First-principles data

CdCl2 (R-3m), sheet, 5 layers
functional: PBE+D3(BJ)
electron affinity (EA): 4.37 eV

Pt5InP (#123), Ge dopant on a P site (Ge(P)), substitution level 1/4
functional: revPBE
remark: doubtful: it includes the strain energy of another functional's geometry
substitution energy: 0.36 eV